GAM predicts that HgCuSI(010) (Pna2₁, no. 33) (4.2 Å thick film) has an ionisation energy of 5.5 eV.